HgMn5Se2Te4 [P3m1] by DFT-LDA -> volume 28.4 Å³/atom